{"compound": "Bi2GdO4Cl", "space_group": "P4/mmm", "system": "-3% biaxial strain in the (001) plane", "method": "AM05+U", "net magnetization [μ_B/atom]": 0.88}
{"compound": "In4HgAs4Se", "space_group": "R3m", "method": "GGA-PBEsol", "cell volume per atom [Å3/atom]": 28.4}